Crystal & Space group & Method & Electron effective mass [electron masses] \\
\hline
As2MgO7V & No. 14 & r2SCAN+U & 12.00 \\
Zn2Ge3O8 & P4332 & r²SCAN & 0.30 \\
Se4SnSr3 & No. 25 & r2SCAN+rVV10 & 0.29 \\
CoF6K2Li & No. 71 & r2SCAN+U & 17.00 \\
CeO8Rb3V2 & No. 164 & r2SCAN+U & 1.80 \\
GeP4Sr4 & No. 218 & r2SCAN+rVV10 & 1.20 \\
AlH5 & No. 10 & r2SCAN+rVV10 & 0.41 \\
C2CdO6Pb & No. 148 & r²SCAN & 0.64 \\
F6K2ScTl & No. 148 & r²SCAN & 1.40 \\
AgISe3 & No. 53 & r2SCAN+rVV10 & 0.62 \\
Li4FeAlO6 & C2 & r2SCAN+U & 10.00 \\
Ba5O12Pu2 & No. 2 & r²SCAN & 48.00 \\
Tl3Bi2SbTe6 & C2/m & r2SCAN+rVV10 & 0.15 \\
Ca2Cs2O9Si3 & No. 7 & r²SCAN & 0.49 \\
Cl6InKV & No. 163 & r2SCAN+U+rVV10 & 1.30 \\
Sc11Nb3O24 & P1 & r²SCAN & 12.00 \\
C28H24O4S4 & P-1 & r2SCAN+rVV10 & 5.80 \\
AgCoO4P & No. 2 & r2SCAN+U & 0.56 \\
Ga4K2O7 & No. 162 & r²SCAN & 0.33 \\
Na2Mn(SO4)2·2H2O & No. 14 & r2SCAN+U & 0.54 \\
Sr3NiScO6 & C2/c & r2SCAN+U & 4.40 \\
C14H12N2O8 & P-1 & r2SCAN+rVV10 & 9.00 \\
PrRb3Se6Sm2 & No. 12 & r2SCAN+rVV10 & 0.53 \\
N8Na4U3Zn & No. 166 & r²SCAN & 3.60 \\